First-principles data

Crystal; Space group; Case; Functional; Remark; Result
rhombohedral BaCeO₃; R-3c; -; r²SCANh; -; "optical permittivity ε_opt 4.57; lowest zone-centre optical mode frequency -30 cm⁻¹; ω_max(Γ) with LO–TO splitting 701 cm⁻¹"
SrB₆; Pm-3m; -; G0W0@HSE06 with spin-orbit coupling; -; "E_inv (G0W0, negative for inverted bands) 0.84 eV; classification margin from one-shot GW 0.84 eV"
Mg₆TiO₈; Fm-3m; temperature: 300; HSE06; -; c-axis lattice thermal conductivity at 300 K from the Boltzmann transport equation with HSE06 11.47 W m-1 K-1
NaMnSe2; R-3m; -; r²SCAN; -; "energy relative to competing phases -6 meV atom⁻¹; total density of states (TDOS) at EF 0.40 per eV per atom"
(100)-oriented AgCd₃ surface; Pmmn; -; r²SCAN; -; surface energy per unit area 0.71 J/m²
Li₅Mn₄Ga₅CrTe₁₅; Cm; temperature: 300; Boltzmann equation in r²SCAN; without scattering by spins; "lattice thermal conductivity (κxx + κyy + κzz)/3 at 300 K (r2SCAN, BTE) 0.96 W m-1 K-1; lattice thermal conductivity along the least conductive direction at 300 K (BTE, r2SCAN) 0.67 W m-1 K-1; ratio of maximum to minimum directional lattice thermal conductivity at 300 K from the Boltzmann transport equation with the r2SCAN functional 1.68"
Ca3HfSi2O9; P21/c; -; r²SCAN; -; "shear modulus of elasticity 59 GPa; tensile modulus 151 GPa"
(10-1)-oriented CaNiCo₂O₆ surface; C2/m; no spin; r²SCAN+rVV10; -; surface energy per unit area 1.48 J/m²
HfZrSb; Pnma; -; the bands' velocities (r²SCAN, with PBEsol's spin-orbit correction); -; unscreened free-carrier plasma energy (r2SCAN meta-GGA, any SOC correction included) 2.80 eV
K9Na3HgBe5F24; R3; gap: G0W0; G0W0@r²SCAN; may be a smaller cell's indirect gap; calculated G0W0 direct quasiparticle gap 8.89 eV
ThNiSn; Pnma; -; r²SCAN; -; "theoretical density 10.35 g cm⁻³; energy relative to competing phases 145 meV atom⁻¹; cohesive energy 5.21 eV per atom; total density of states (TDOS) at EF 0.36 per eV per atom"
RuO2; Pa-3; double counting: following, bands: r2scan, kelvin: 600; r²SCAN+DMFT at 600 K, paramagnetic, with an assumed rate for phonons; with mostly assumed scattering; "DMFT-calculated specific electrical resistance at 600 K 96 uOhm cm; Seebeck coefficient S at T = 600 K from dynamical mean-field theory 6 μV/K"